Calculated properties

With r²SCAN+U, an upper bound, we obtain for MoO3 (Pc) an E_nonpolar − E_polar of -4.6 meV/atom and a polarisation reversal barrier of 8.3 meV/atom.